With RPBE+D3, we obtain for an atomically thin sheet of SnTe2 (two layers, turned 180°, Te over Sn) an interlayer binding energy of the bilayer of 0.309 J m-2. With DFT (r2SCAN), we obtain for GaSrSi in Pmna (2 + 2 superlattice) an average distance from Ga to its 3 nearest neighbors of 2.500 angstrom. Calculations on NbTaSc2O8 in P-1 (2 + 2 superlattice) with DFT (LDA) (remark: doubtful) yield a mean distance to the closest neighbouring atom of 1.922 angstrom. Calculations on an atomically thin sheet of MoS2 (two layers, parallel, S over S) with rev-vdW-DF2 yield an E_vac − E_VBM of 5.90 eV. Calculations on GaSbAl2N2As2 in P3m1 (1 + 1 superlattice) with DFT-PBEsol yield a crystal density of 4.733 g cm⁻³, a mean distance to the closest neighbouring atom of 2.114 angstrom, an a of 3.822 angstrom, a lattice parameter c of 11.74 angstrom, an average distance from Ga to its 3 nearest neighbors of 2.254 angstrom and an average distance from Sb to its 3 nearest neighbors of 2.246 angstrom. Calculations on Li2NaRbSe4 in P-3m1 (2 + 2 superlattice) with PET-OMAD-S+D3(BJ) (machine-learned potential) yield a cell volume per atom of 23.4 Å³/atom. Calculations on an atomically thin sheet of NbNI (two layers, parallel, I over Nb) with rev-vdW-DF2 yield a density of states within about 0.2 eV of the Fermi energy of 0.545 states/eV per atom. Calculations on Ni4Si3Ge in Pm with SevenNet-l3i5 (machine-learned potential) yield an E_form of -0.46 eV per atom. Calculations on an atomically thin sheet of Hf2N2IBr (two layers, turned 180°, I over Hf) with HSE06@PBE yield a calculated VBM–CBM gap of 1.53 eV. Calculations on a sheet of SnS2 with PBE+D3(BJ) yield an E_form of -0.45 eV per atom. Calculations on ZrPbO3 in P4mm with SevenNet-l3i5 (machine-learned potential) yield an E_form of -2.42 eV per atom. With hybrid DFT (HSE06), we obtain for a sheet of PtSSe (two layers, parallel, S over Se) (remark: doubtful) an E_vac − E_VBM of 5.53 eV. Calculations on PtMnSe2 in Pmma with DFT-PBE yield a density of states within about 0.4 eV of the Fermi energy of 0.622 states/eV per atom, a near-EF spin polarization of -14.85 % and a maximum site-projected spin moment of 3.266 Bohr magnetons. Calculations on MoWS4 in P-6m2 with PBE+D3(BJ) yield a cell volume per atom of 17.3 Å³/atom. With EAM (force field), we obtain for Ni2Pd2Pt2CoFe in Pmmm (1 + 1 superlattice) a bulk modulus B of 202 GPa. With revPBE, we obtain for TiHfN in Pmn2_1 a density of states within about 0.4 eV of the Fermi energy of 0.498 states/eV per atom. With DFT (LDA), we obtain for Zr2SrBaO6 in Pmma (2 + 2 superlattice) (remark: doubtful) a reciprocal of the direction-averaged inverse hole effective mass of 1.237 m_0. With MACE-MPA-0 (machine-learned potential), we obtain for ZrHfCN in P-6m2 (2 + 2 superlattice) an elastic stiffness coefficient c44 of 103.1 GPa, a Poisson's ratio (Voigt–Reuss–Hill average) of 0.262, a speed of sound (longitudinal, polycrystalline) of 6.510 km s⁻¹, a speed of sound (shear waves, polycrystal) of 3.699 km s⁻¹ and a Debye temperature from elastic constants of 527.1 K. With PBE+D3(BJ), we obtain for an atomically thin sheet of PtSeTe (two layers, turned 180°, Te over Te) an a of 3.859 angstrom, a mean distance to the closest neighbouring atom of 2.598 angstrom, a thickness excluding van der Waals radii of 8.055 angstrom and a vertical separation of the two layer centers of 5.334 angstrom. Calculations on Ni2PtPdCo in Pm (1 + 1 superlattice) with PET-OMat-S (machine-learned potential) yield an E_form of 0.02 eV per atom. With rev-vdW-DF2, we obtain for an atomically thin sheet of MgSiS3 (two layers, parallel, S over a deeper S) (remark: doubtful) a vacuum work function of 5.12 eV. With rev-vdW-DF2, we obtain for a sheet of LuTlPI (two layers, turned 180°, Tl over Lu) (remark: doubtful) an electron affinity (EA) of 4.11 eV. With DFT-PBE, we obtain for Fe2Co3Pt3 in P-4m2 an E_form of -0.13 eV per atom. Calculations on an atomically thin sheet of Bi2PbTe4 (two layers, parallel, Te over a deeper Te) with hybrid DFT (HSE06) yield a calculated VBM–CBM gap of 0.96 eV. Calculations on an atomically thin sheet of MoSTe (two layers, turned 180°, Te over Mo) with DFT (LDA) (remark: doubtful) yield a vacuum work function of 5.91 eV. Calculations on SnGaCu6 in P-6m2 (1 + 1 superlattice) with DFT-PBE yield a crystal density of 8.588 g cm⁻³, a mean distance to the closest neighbouring atom of 2.622 angstrom, an a of 5.445 angstrom, a lattice parameter c of 4.291 angstrom, an average distance from Sn to its 12 nearest neighbors of 2.718 angstrom and an average distance from Ga to its 12 nearest neighbors of 2.696 angstrom. Calculations on an atomically thin sheet of GaInS2 with hybrid DFT (HSE06) yield a calculated VBM–CBM gap of 2.99 eV. With DFT-PBEsol, we obtain for Ta2VN3 in P-6 (remark: doubtful) a density of states within about 0.4 eV of the Fermi energy of 0.205 states/eV per atom. Calculations on HCdOCl in P63mc with DFT (LDA) (remark: doubtful) yield a reciprocal of the direction-averaged inverse hole effective mass of 1.544 m_0. With DFT (LDA), we obtain for Au3Ir2 in Immm a density of states within about 0.4 eV of the Fermi energy of 1.146 states/eV per atom. Calculations on an atomically thin sheet of ZrTe2 (two layers, turned 180°, Te over Te) with DFT (r2SCAN) yield a vacuum work function of 4.97 eV. With r2SCAN+rVV10, we obtain for a sheet of FeBr2 an E_form of -0.82 eV per atom.